compound  symmetry  system  theory  remark  result
MgTaNbO6  P42nm  (100) slab, thickness t = 7.2 Å  GGA-PBE  -  E_vac − E_VBM 7.92 eV
ordered In0.75Al0.25As0.25P0.5Sb0.25  Ima2  -  HSE06  doubtful: it includes the strain energy of another functional's geometry  ΔH_mix relative to In3AlP3Sb (Amm2) and In3AlAs3Sb (Amm2) 2.053 meV/atom